LDA gives a 2D sheet of rhombohedral SnSb2Te4 (R-3m, No. 166) (1 layer) an ionization potential of 5.0 eV.
GGA-PBE predicts that a (100) film of HfO2 (about 8 Å thick) has an E_vac − E_CBM of 3.0 eV.
PBE+D3(BJ) predicts that a 2D sheet of rhombohedral Hf2N2ClBr (R3m, No. 160) (3 layers) has a calculated E_gap of 1.6 eV.
GGA-PBEsol predicts that rhombohedral LiMg2Mn3O8 (lithium magnesium manganese oxide) (R3m, No. 160) has an E_form of -2.2 eV/atom.
As measured, Ge3N4 (P31c) has a = 8.196, c = 5.93 Å (α) and a density of 5.25 g/cm³ (α). LDA predicts that α-germanium nitride has a cell length a of 8.165 Å, a lattice constant c of 5.903 Å, a ρ_calc of 5.339 g/cm³, a mean distance to the closest neighbouring atom of 1.821 Å and an average nearest-neighbor distance around Ge (CN = 4) of 1.828 Å.
GGA-PBE gives ScHfCo2 (Fm-3m) a cell volume per atom of 16 Å³ per atom.
revPBE gives a cubic lithium oxide(111) slab (Fm-3m, No. 225) (5.3 Å film) a calculated minimum direct band gap of 3.017 eV.
GGA-PBEsol predicts that a (110)-oriented surface of sinoite (disilicon dinitride oxide) (14.1 Å film) has an ionization potential of 6.8 eV.
HSE06@PBE gives a tetragonal LaSiGeTaO8(100) slab (I-4m2, No. 119) (6.9 Å film) a calculated E_gap of 4.8 eV.
Stillinger-Weber (force field) gives orthorhombic Hg5S2Se2Te (Imm2, No. 44) a Hill shear modulus of 18.34 GPa, a Young's modulus (Voigt–Reuss–Hill average) of 49.43 GPa, a Hill-averaged Poisson ratio of 0.348, a polycrystalline longitudinal sound velocity of 3.121 km/s, a transverse acoustic velocity vT in polycrystalline form of 1.508 km/s and an elastic Debye temperature θD of 166.5 K.
Experiment gives Bi2O2Se (I4/mmm) an ionisation energy of 5.1 eV (n-type, valence band level). r²SCAN gives a tetragonal bismuth oxyselenide(101) slab (I4/mmm, No. 139) (7.4 Å film) an ionization potential of 4.9 eV.
PBE+D3 gives a 2D sheet of rhombohedral BiSbTe3 (R3m, No. 160) (3 layers) a calculated E_gap of 0.4 eV.
LDA predicts that P_Ge in tetragonal Si2CGe (P-4m2, No. 115) (1 in 8) has a density of states within about 0.4 eV of the Fermi energy of 0.130 states/eV per atom.
GGA-PBEsol predicts that a (001)-oriented slab of PbBi intermetallic (about 13 Å thick, with Ge for the outermost Pb) (remark: doubtful) has a density of states within about 0.2 eV of the Fermi energy of 0.642 states/eV per atom.
LDA gives the (010) surface of W3Ge2Si4 (Fmm2) (13.8 Å film) (remark: doubtful: it includes the strain energy of another functional's geometry) an E_surf of 2.3 J/m^2.
GGA-PBEsol predicts that a (101)-oriented surface of tetragonal Co2NiSi6 (cobalt nickel silicide) (I4/mmm, No. 139) (11.1 Å film) has a work function Φ of 4.8 eV.